SCAN predicts that Ag₂LaInSi (space group I4mm) has a density of states within about 0.2 eV of the Fermi energy of 0.358 states/eV per atom.
HISS gives PbRuTeO₆ (space group P312) (+2% biaxial strain in (0001), no Poisson relaxation) a largest local spin magnetic moment μ_spin of 1.403 μB, a strain energy of 13.24 meV atom⁻¹ and an average of the two in-plane principal stresses (tension taken as positive) of 7.247 GPa.
PET-MAD-S 1.6 (machine-learned potential) predicts that Ga₃AlPBiAs₂ (space group Pm) has a polycrystalline shear modulus in the Voigt-Reuss-Hill approximation of 37.64 GPa, a modulus of elasticity (Hill average) of 93.80 GPa, a maximum phonon frequency at Γ (simulation cell) of 392.1 1/cm, an excess enthalpy over a mechanical mixture of Pmm2 Ga₃AlPAs₃ and Pmm2 Ga₃AlPBi₃ of 32.84 meV atom⁻¹, a Poisson's ratio (Hill) of 0.246 and a longitudinal wave speed c_L in a polycrystal of 4.560 km/s.
r²SCAN gives Na₃HF₂ (space group Immm) (-0.8% [001] uniaxial strain) a lowest Γ-point phonon frequency excluding acoustic modes (imaginary reported as negative) of 161.2 1/cm, an average electronic part of the relative permittivity of 2.090 and an orientationally averaged refractive index in the long-wavelength limit of 1.446.
r²SCAN predicts that ScGaAlN₃ (space group Imm2) has a lowest Γ-point phonon frequency excluding acoustic modes (imaginary reported as negative) of 135.3 1/cm.
r2SCAN+D3(BJ)-ATM predicts that Ta2NbTi3C3 (space group P3m1) has a formation energy per atom of -0.7 eV per atom.
GGA-PBEsol predicts that MnCu8 (space group I4/mmm) (remark: not the ground state) has a net spin moment of 0.4 μB/atom.
CHGNet 0.3.0 (machine-learned potential) gives In₄N₂PSb (space group P3m1) (-3% biaxial strain in (0001), no Poisson relaxation) (remark: doubtful: it relaxed to a cell whose proportions differ from the given one's by over 8%) a lowest Γ-point phonon frequency excluding acoustic modes (imaginary reported as negative) of 15.52 1/cm.
DFT-LDA predicts that Sr₂ZrPbO₆ (space group Pm) has a calculated band gap E_g of 1.8 eV.
SevenNet-l3i5 (machine-learned potential) predicts that Co₄FeRu₃ (space group Im3̄m) has a mean atomic volume of 12 Å3/atom.
PET-OMat-S (machine-learned potential) gives Hf₂MgN (space group Cmcm) an incompressibility of 105 GPa.
OFR2 predicts that VNi3 (space group I4/mmm) (on the lattice of TaNi3) has a net spin moment of 0.0 μB/atom.